First-principles data

gas-phase dissociative ionization e⁻ + CMe4 → CH2tBu + H⁺ + 2 e⁻, parent molecule: neopentane by CCSD(T)//ωB97X-D3(BJ) => thermochemical threshold energy at 0 K 17.95 eV
gas-phase reaction InH2(OEt) → InH2(OH) + C2H4 by PBE0-D3(BJ) => magnitude of the transition state's imaginary frequency 1371 cm-1, C-H distance in the transition state (breaking bond) 1.600 Å, O-C distance in the transition state (breaking bond) 1.641 Å, O-H distance in the transition state (forming bond) 1.119 Å
Al vacancy on Al-terminated D023 Al3Zr(110), ideal cut, lowest-energy termination by r²SCAN (remark: this method missed its lab check on pure metals' adatoms) => migration barrier (along [-110]) 1.30 eV, activation energy of diffusion, formation plus migration (along [-110], stoichiometric crystal at 300 °C) 1.99 eV, migration barrier (across [-110]) 1.30 eV, activation energy of diffusion, formation plus migration (across [-110], stoichiometric crystal at 300 °C) 1.99 eV
the reaction SiHBr2* → SiHBr* + Br* on Si-terminated C54-TiSi2(111) by rev-vdW-DF2 (remark: not checked against measurements) => reaction energy (each species adsorbed separately) -0.15 eV
a-InGaZnO4 (low density, 5.24 g/cc), Zn atom (bonded to 3 O at 1.84 to 1.95 Å), defect-free, quenched sample 5 by r²SCAN with semicore states (remark: such values missed their lab check; a learned potential made the glass) => quadrupole coupling C_Q of ⁶⁷Zn 53.6 MHz
CsCl-type LuCd (Pm-3m), r2SCAN structure by r²SCAN + spin-orbit coupling => ballistic conductance per area (across the (001) plane) 0.531 ×10¹⁵ S/m², ballistic conductance per area (across the (110) plane) 0.614 ×10¹⁵ S/m², ballistic conductance per area (across the (111) plane) 0.642 ×10¹⁵ S/m²
gas-phase reaction [Zn(Me-amd)2]2 → 2 Zn(Me-amd)2, Me-amd: N,N'-dimethylacetamidinato by a collision-limit estimate on PBE0-D3(BJ) (remark: not checked against measurements) => log10 of an upper bound on the high-pressure rate constant in s⁻¹ (200 °C) 7.4, log10 of an upper bound on the high-pressure rate constant in s⁻¹ (300 °C) 9.9, log10 of an upper bound on the high-pressure rate constant in s⁻¹ (400 °C) 11.6
Fe adatom on a free-standing 1H-MoSe2 monolayer with two neighbouring V_Se2 column vacancies, top and bottom Se missing in each by HSE06+rVV10 on r²SCAN+rVV10 geometries (remark: the same calculation in r2SCAN+rVV10 missed its lab check) => binding energy (at its deepest site, against the free atom, positive if bound) 3.71 eV, energy relative to the free atom (at the transition state for passing through) -3.23 eV, energy relative to an adatom on the pristine sheet (at its deepest site) -2.98 eV, energy relative to an adatom on the pristine sheet (at the transition state for passing through) -2.49 eV
α-quartz SiO2 (P3221), Zr on Si's site next to a vacancy of O, charge -1, spin 1/2, about C1 symmetry, nucleus: Zr with 3 O at 1.98 to 2.01 Å, part of the defect and with the most spin by HSE (remark: hardly checked against measurements for such a metal; much of the isotropic part may be the PAW potential's error; the isotropic part is numerically unsure by about 3 MHz; the orbital term is left out, and may be large; the isotropic part lacks core polarization) => isotropic ⁹¹Zr hyperfine coupling a 35.8 MHz
F_i defect in amorphous In-Zn oxide, cation ratio In:Zn = 2:1, at a site where it rests at charge -1 as a fluoride ion, with F bonded to Zn at 1.99 Å, Zn at 2.17 Å, In at 2.55 Å, Fermi level at the conduction band minimum, against ½F2 by r²SCAN (remark: a learned potential made the glass; not checked against measurements; one site in one model) => formation energy (charge -1) -2.92 eV
cubic ZrN (zirconium mononitride) (Fm-3m), migration of the titanium interstitial by r²SCAN => Bader charge of Ti (in the lowest state) 1.34 e, magnetic moment of Ti (in the lowest state) 0.0 μB, relaxation volume (in the lowest state) 20.1 Å³, shortest Ti-N distance (in the lowest state) 1.98 Å, shortest Ti-Zr distance (in the lowest state) 2.40 Å
Hf0.5Zr0.5O2:Ti (Pca2₁, Ti on 18.8% of cation sites), stress-free, one quasi-random Hf13Zr13Ti6O64 cell, uniform polarization reversal through the tetragonal structure by r²SCAN (remark: the same calculation in r2SCAN+rVV10 missed its lab check; the tetragonal structure is distorted; real films switch at far lower fields) => intrinsic coercive field from the path's steepest slope (forward) 17.8 MV/cm, intrinsic coercive field from the path's steepest slope (backward) 16.0 MV/cm
formation of surface-bound C6H6 and H from adsorbed cyclo[CH2CHCHCHCHCH] on Co(0001) by rev-vdW-DF2 (remark: this method missed its lab check) => activation barrier from the adsorbed reactant 0.39 eV
the gas-phase dissociation GeEtCl⁻ → GeEt + Cl⁻ by ωB97M-V//ωB97X-D3(BJ) (remark: not checked against measurements) => dissociation energy at 0 K 1.62 eV
an extra Ga atom in amorphous silicon oxycarbide with 9% C and no H, charge +2, Fermi level at mid-gap, mean over cells' lowest sites by HSE06 on r²SCAN geometries (remark: not checked against measurements; the glass is a bond-switching model; charge or spin leaves the guest in some cells) => solution energy (against a free Ga atom) 0.36 eV
the reaction CH3C(O)NC* → CH3CO* + CN* on Ru(0001) by harmonic transition-state theory on RPBE//rev-vdW-DF2 => log10 of the forward rate constant in s⁻¹ (200 °C) -0.4, log10 of the forward rate constant in s⁻¹ (300 °C) 1.9, log10 of the forward rate constant in s⁻¹ (400 °C) 3.5, log10 of the backward rate constant in s⁻¹ (300 °C, per site at unit coverages) 2.3
amorphous-phase Al3O3N, reaction Al-N + H2O → Al-OH + H-N of one molecule with one Al-N bond, at one 1.87 Å bond picked for a low transition state, with the attacked Al bonded to 2 O and 2 N, and the leaving N to 4 Al at angles of 82°, 110° and 156° to the bond, with the molecule beside it, before it reacts by r²SCAN+rVV10 (remark: a learned potential made the glass; other bonds change too) => Bader charge of the attacked Al 2.48 e, Bader charge of the leaving N -2.38 e, Bader charge of the molecule's O -1.40 e, Bader charge of the transferred H 0.66 e
Pmn21-HfO2 (polar orthorhombic) as a freestanding (101) slab 2 cation layers thick, indexed on a 3.4 × 5.1 × 3.8 Å cell, bare, faces named by its polarization as cut by PBEsol on r²SCAN+rVV10 geometries (remark: not checked against measurements; the film left that phase as it relaxed, and what it became depends on the search) => excess energy per surface area (mean of both faces, relative to the crystal) 1.305 J/m², energy relative to the bulk monoclinic (P21/c) phase 1179.4 meV per cation, vacuum level at the polarization's positive face minus that at its negative face 0.00 eV
Ta in place of one Ir atom 2.2 Å below the Ir(111) surface by r²SCAN+rVV10 on rescaled rev-vdW-DF2 geometries (remark: the same calculation in rev-vdW-DF2 missed its lab check on pure metals) => substitution energy (Ta taken from solid Ta, Ir returned to solid Ir) -3.08 eV, segregation energy (from the like site 4.4 Å deep, negative if this site is favored) -0.68 eV
amorphous mixed oxide of indium, gallium and zinc in the atomic proportions 2:1:3, In atom (with a share of the trapped electrons; neighbours O at 2.19, 2.31, 2.38 and 2.46 Å; nearest metal Zn at 3.14 Å; 3.68 Å from the defect) at interstitial H (charge -1; as a hydroxyl; nearest metals In at 2.5 Å, Zn at 2.7 Å, In at 2.8 Å, In at 2.8 Å and In at 3.1 Å) by LAK on r²SCAN geometries (remark: such values missed their lab check, which had only other elements; a learned potential made the glass; it may ionize in a larger cell; metals trap two of the electrons, and in HSE06 such forms are almost never as stable as charge +1; includes a lasting rearrangement of the glass) => quadrupole coupling C_Q of ¹¹⁵In -172 MHz, field-gradient asymmetry η 0.76
benzene adsorbed on diamond(100)-(2×1), with one H on each dimer atom, coverage 0.99 per nm², intact by r²SCAN+rVV10 (remark: not checked against measurements) => adsorption energy (negative if bound) -0.40 eV
isolated slab with 6 metal-atom layers built from bulk P42/nmc HfO2 in the (101) orientation, indexed on a 3.6 × 3.6 × 5.2 Å cell, bare, doped with 2 Gd for Hf and 1 O vacancy per 45 Å² cell, dopants in the outermost cation layer by one-shot HSE06 on r²SCAN+rVV10 orbitals and geometries (remark: not checked against measurements; the doped film is only metastable; the k-mesh can miss a band edge; 4f levels left out) => ionisation energy (face near the dopants) 7.69 eV, ionisation energy (far face) 7.83 eV, electron affinity (face near the dopants) 1.97 eV, electron affinity (far face) 2.11 eV, calculated band gap (counting any surface states) 5.7 eV
anion dissociation (TeOCl⁻ → TeCl + O⁻, gas phase) by ωB97M-V//ωB97X-D3(BJ) (remark: not checked against measurements; a ground state's spin is unsure) => dissociation energy at 0 K 4.22 eV
zinc-blende indium(III) phosphide, Ta_{In} center, neutral, 2 unpaired electrons by HSE (remark: from a small supercell, whose images affect the defect strongly) => distance from Ta to P (the 4 nearest P) 2.46 Å, stretching force constant between Ta and P (the 4 nearest P) 8.3 eV/Å²
initially bare Al(111), after adsorbing 3.6 F per nm², reaction 1/2 F2(g) → F(surface), 0.83 nm² cell by RPBE//r²SCAN+rVV10 (remark: r2SCAN+rVV10 missed its lab check; a rebuilt layer, which a real surface needn't reach) => mean reaction energy (from zero up to this coverage) -3.92 eV, mean reaction energy (from 1.2 per nm² up to this coverage) -3.96 eV
aqueous complexation reaction Cu(H2O)4⁺ + CH3O3S⁻ = Cu(CH3O3S)(H2O)3⁰ + H2O, ligand, in any protonation state: methanesulfonate by LC-ωPBE-D3(BJ)/SMD//B3LYP-D4 with no outer waters (remark: the same calculation in ωB97M-V/SMD missed its lab check; the method's mean absolute error on like measurements is 8.8 log units) => log10 of the binding constant at 25 °C 0.2
amorphous mixed oxide of indium, gallium and zinc in the atomic proportions 2:2:1, O atom (neighbours Ga at 1.90 Å (which has 3 O), In at 2.14 Å (5 O), In at 2.14 Å (5 O); 2.89 Å from the defect) at interstitial H (charge -1; as H on metal; nearest metals Ga at 1.6 Å, In at 2.5 Å, Zn at 3.3 Å, Zn at 3.3 Å and In at 3.3 Å) by LAK on r²SCAN geometries (remark: such values missed their lab check; a learned potential made the glass; usually not the lowest form at this charge) => quadrupole coupling C_Q of ¹⁷O 4.91 MHz, field-gradient asymmetry η 0.56
3C-carborundum (F-43m), Mn_{Si} center, charge +1, 2 unpaired electrons by r²SCAN => displacement of Mn from the lattice site 0.00 Å
reaction TiCpCl3* + Al* → TiCpCl2* + AlCl* on Al-terminated Al3Ti(110) by optB88-vdW//rev-vdW-DF2 (remark: this method puts whole depositions too far uphill) => reaction energy (each species adsorbed separately) -1.03 eV
a Ga dangling bond (backed by three N) near the interface of SiO2 on the polar faces of GaN, 0.6 Å into the GaN from interface 1, the Ga face, (0001), of GaN against SiO2, Fermi level at the VBM of GaN, against H2 molecules by HISS (remark: one site in one model; not checked against measurements) => formation energy from the H-passivated site (charge +1) -2.25 eV, formation energy from the H-passivated site (charge 0) 1.16 eV, formation energy from the H-passivated site (charge -1) 5.35 eV
the gas-phase ligand exchange HfCl4 + SiH(CH3)3 → HfHCl3 + SiCl(CH3)3 by CCSD(T)//ωB97X-D3(BJ) (remark: not checked against measurements) => reaction enthalpy at 298 K 87.7 kJ/mol
the gas-phase reaction Mo(NEtMe)5 → Mo(NEtMe)4 + NEtMe by a collision-limit estimate on r²SCAN-D4//PBE0-D3(BJ) (remark: not checked against measurements) => log10 of an upper bound on the high-pressure rate constant in s⁻¹ (200 °C) 6.0, log10 of an upper bound on the high-pressure rate constant in s⁻¹ (300 °C) 8.4, log10 of an upper bound on the high-pressure rate constant in s⁻¹ (400 °C) 10.1